Simulation summary

Pb4Bi2Te in R-3m, compare: mixture / LDA / LDA-calculated energy gap: 0.00 eV
aluminum arsenate (AlAsO4) in No. 109, compare: structure / LDA / LDA-calculated energy gap: 1.12 eV